| formula | case | theory | remark | result |
|---|---|---|---|---|
| a-Al2O3 with a surface OH coverage of 7.2 per nm² | MoCl5 adsorbed on a full inhibitor layer of CF3C2H4SH (bound by CF3C2H4SH + OH* → C3H4SF3* + H2O; 2.7 per nm²), in-plane cell area 1.11 nm² | r2SCAN+rVV10 | one patch of a glass that a learned potential made; the slab has a lower form | shortest adsorbate–surface Cl–H distance (Cl of the adsorbate, H of the surface) 2.11 Å; closest Mo···S contact, Mo of the molecule to S of an inhibitor 2.50 Å; precursor Mo height relative to the top of the undisturbed layer (highest heavy atom) -2.5 Å; Bader charge of the adsorbate -0.42 e |
| amorphous Si3N4 surface with 4.3 NH2 nm⁻² and 4.3 NH nm⁻² | HfCl4 adsorbed on a full inhibitor layer of HCOOH (bound by HCOOH + NH2* → CHO2* + NH3; 4.3 per nm²), in-plane cell area 1.16 nm² | r2SCAN+rVV10 | one patch of a glass that a learned potential made; the slab has a lower form | shortest adsorbate–surface Cl–H distance (Cl of the adsorbate, H of the surface) 2.35 Å; closest Hf···O contact, Hf of the molecule to O of an inhibitor 2.26 Å; precursor Hf height relative to the top of the undisturbed layer (highest heavy atom) 1.2 Å; Bader charge of the adsorbate -0.07 e |
| a-TiO2 with a surface OH coverage of 4.1 per nm² | MoO2Cl2 adsorbed on a full inhibitor layer of acetylacetone (enol) (bound by Hacac + OH* → C5H7O2* + H2O; 2.0 per nm²), less one molecule per cell,, in-plane cell area 1.46 nm² | r2SCAN+rVV10 | a better pose may have been missed; one patch of a glass that a learned potential made | shortest adsorbate–surface Cl–H distance (Cl of the adsorbate, H of the surface) 2.57 Å; shortest adsorbate–surface O–Ti distance (O of the adsorbate, Ti of the surface) 2.14 Å; shortest adsorbate–surface Mo–O distance (Mo of the adsorbate, O of the surface) 2.15 Å; precursor Mo height relative to the top of the undisturbed layer (highest heavy atom) -1.0 Å; Bader charge of the adsorbate -0.12 e |
| amorphous SiO2 with 4.1 OH per nm² | HfCl4 adsorbed on a full inhibitor layer of CF3COOH (bound by CF3COOH + OH* → C2O2F3* + H2O; 3.4 per nm²), less one molecule per cell,, 1.45 nm² cell | r2SCAN+rVV10 | one patch of a glass that a learned potential made; the slab has a lower form | shortest adsorbate–surface Cl–H distance (Cl of the adsorbate, H of the surface) 2.45 Å; shortest adsorbate–surface Hf–O distance (Hf of the adsorbate, O of the surface) 2.42 Å; closest Hf···O contact, Hf of the molecule to O of an inhibitor 2.30 Å; precursor Hf height relative to the top of the undisturbed layer (highest heavy atom) -2.1 Å; Bader charge of the adsorbate -0.01 e |